formula; system; method; remark; result
pair of neutral Cl and Fe atoms in vacuum; lowest electronic state found, relative to the separate atoms; scalar-relativistic LDA; not checked against measurements; "pair interaction energy at an interatomic distance of 0.2 Å 8426.4 eV; pair interaction energy at an interatomic distance of 0.25 Å 5295.4 eV; pair interaction energy at an interatomic distance of 0.3 Å 3461.7 eV; pair interaction energy at an interatomic distance of 0.35 Å 2338.7 eV; pair interaction energy at an interatomic distance of 0.4 Å 1621.9 eV; pair interaction energy at an interatomic distance of 0.45 Å 1158.9 eV"
gaseous BBr2I; -; ωB97X-D3(BJ); -; molecular dipole moment 0.14 D